DFT results

| compound | space group | case | theory | result | experiment |
|---|---|---|---|---|---|
| Ag2BaMgO8V2 | P-3 | - | HSE06 | cell length a 5.519 angstrom; c-axis length 7.264 angstrom; ρ 5.262 g/cm^3; mean distance to the closest neighbouring atom 1.902 angstrom | - |
| N | Immm | P = 3 GPa | r2SCAN+D3(BJ) | cell length a 3.187 angstrom; cell length b 4.254 angstrom; ρ 1.571 g/cm^3; mean distance to the closest neighbouring atom 1.106 angstrom; shortest center-to-vertex distance in the N coordination polyhedron 1.106 angstrom; maximum first-shell bond length around nitrogen 1.106 angstrom | N2 (solid, Pa-3) at ambient pressure: density 1.026 g/cm³ (solid, low temperature) |
| Au5Mn | P-62m | P = 9 GPa | r²SCAN | cell length a 4.912 angstrom; c-axis length 4.686 angstrom; ρ 17.63 g/cm^3; mean distance to the closest neighbouring atom 2.809 angstrom; shortest center-to-vertex distance in the Mn coordination polyhedron 2.836 angstrom; maximum first-shell bond length around manganese 2.841 angstrom | - |
| AlW2Ti | Imm2 | - | r²SCAN | cell length a 3.284 angstrom; cell length b 4.420 angstrom; c-axis length 8.719 angstrom; ρ 11.61 g/cm^3; mean distance to the closest neighbouring atom 2.658 angstrom; mean Al–neighbor distance (14 nearest neighbors) 2.927 angstrom | - |